First-principles data

formula; space group; theory; Ga 4p orbital occupancy per atom; occupied Ga 4p band centre relative to EF [eV]; Al 3p orbital occupancy per atom; occupied Al 3p band centre relative to EF [eV]
ordered ZrNi₂Ga₀.₅Al₀.₅; P3̄m1; DFT-r2SCAN; 2.6; -3.08; 2.5; -2.94